Calculated properties

Task: estimate the r2SCAN+rVV10 result for triclinic C15H10N2O (P-1, #2).
Answer: electron effective mass along a direction 3° from [110] 3.9 mₑ and electron effective mass along a direction 19° from [1−10] 34 mₑ

Task: estimate the r²SCAN result for Sr4Rh2HfO9 (P321).
Answer: in-plane (ab) electron effective mass 34 mₑ and electron mass parallel to the c-axis 3.0 mₑ